monoclinic zirconium(IV) oxide (space group P2_1/c), silicon-strontium pair (Si_Zr–Sr_Zr), charge -1, spin 1/2, about C1 symmetry, nucleus: O with 1 Si at 1.69 Å, 1 Zr at 2.18 Å and 1 Sr at 2.56 Å, 2.11 Å from the atom with the most spin | r²SCAN on HSE06 geometries (remark: this charge is never the stable one; in a test radical the isotropic part was over 25% off the all-electron value) | isotropic ¹⁷O hyperfine coupling a -95.0 MHz | axial ¹⁷O hyperfine coupling b (A∥ = a + 2b) -51.1 MHz
monoclinic HfO2 (space group P21/c), Lu on Hf's site next to Ti on Hf's site, charge +1, spin 1, about C1 symmetry, nucleus: O with 2 Hf at 2.13 to 2.21 Å and 1 Lu at 2.30 Å, 5.09 Å from the atom with the most spin | DD-PBE0 on HSE06 geometries | isotropic ¹⁷O hyperfine coupling a -21.3 MHz | axial ¹⁷O hyperfine coupling b (A∥ = a + 2b) -58.3 MHz | quadrupole coupling eQVzz/h of ¹⁷O -13.7 MHz | net spin on the atom (in its Voronoi cell) 0.780 electrons
alpha-aluminum(III) oxide (space group R-3c), hafnium-magnesium pair (Hf_Al–Mg_Al), charge +1, spin 1/2, about C1 symmetry, nucleus: O with 4 Al at 1.89 to 2.07 Å, 2.37 Å from the atom with the most spin | r²SCAN on HSE06 geometries (remark: in a test radical the isotropic part was over 25% off the all-electron value) | isotropic ¹⁷O hyperfine coupling a -47.1 MHz | axial ¹⁷O hyperfine coupling b (A∥ = a + 2b) -48.1 MHz
hafnium zirconate (HfZrO4) (space group Pc), tungsten-vacancy pair (W_Hf–V_O), polar orthorhombic phase, Hf and Zr in alternate (001) planes, charge -1, spin 1/2, on the O site with 1 Hf and 2 Zr at a mean 2.11 Å, about C1 symmetry, nucleus: O with 1 Hf at 2.06 Å, 1 W at 2.06 Å and 1 Zr at 2.26 Å, 2.06 Å from the atom with the most spin | HSE06 hybrid DFT (remark: this charge is never the stable one; the ground state is unsure) | isotropic ¹⁷O hyperfine coupling a -2.00 MHz | axial ¹⁷O hyperfine coupling b (A∥ = a + 2b) -6.73 MHz | net spin on the atom (in its Voronoi cell) 0.058 electrons | net p spin on the atom (in its PAW sphere) 0.018 electrons
cubic Y2O3 (space group Ia-3), Sc on Y's site, charge +1, spin 1/2, on the Y site with 6 O at a mean 2.28 Å, about C1 symmetry, nucleus: O with 4 Y at 2.23 to 2.34 Å, 3.06 Å from the atom with the most spin | r²SCAN on HSE06 geometries (remark: in a test radical the isotropic part was over 25% off the all-electron value) | isotropic ¹⁷O hyperfine coupling a -3.43 MHz | axial ¹⁷O hyperfine coupling b (A∥ = a + 2b) -4.92 MHz
monoclinic gallium sesquioxide, oxygen divacancy (V_O–V_O), charge +1, spin 1/2, on the O site with 3 Ga at a mean 1.91 Å and the O site with 3 Ga at a mean 1.87 Å, about C1 symmetry, nucleus: O with 3 Ga at 1.85 to 1.95 Å, 1.9 Å from the atom with the most spin | DD-PBE0 on HSE06 geometries (remark: this charge is never the stable one) | isotropic ¹⁷O hyperfine coupling a -23.0 MHz | axial ¹⁷O hyperfine coupling b (A∥ = a + 2b) -6.17 MHz | quadrupole coupling eQVzz/h of ¹⁷O 6.87 MHz | net spin on the atom (in its Voronoi cell) 0.038 electrons
α-quartz germanium(IV) oxide, hafnium-vacancy pair (Hf_Ge–V_O), charge +1, spin 1/2, about C1 symmetry, nucleus: O with 2 Ge at 1.73 to 1.77 Å, 1.77 Å from the atom with the most spin | r²SCAN on HSE06 geometries (remark: this charge is never the stable one; in a test radical the isotropic part was over 25% off the all-electron value) | isotropic ¹⁷O hyperfine coupling a -109 MHz | axial ¹⁷O hyperfine coupling b (A∥ = a + 2b) -12.4 MHz
periclase (magnesium monoxide), boron-hydrogen pair (B_Mg–H_i), charge +1, spin 1/2, about Cs symmetry, nucleus: O with 1 H at 1.15 Å and 5 Mg at 2.12 to 2.14 Å, 2.62 Å from the atom with the most spin | PBEsol on HSE06 geometries (remark: this charge is never the stable one) | isotropic ¹⁷O hyperfine coupling a -130 MHz | axial ¹⁷O hyperfine coupling b (A∥ = a + 2b) -23.7 MHz | quadrupole coupling eQVzz/h of ¹⁷O -4.54 MHz | net spin on the atom (in its Voronoi cell) 0.147 electrons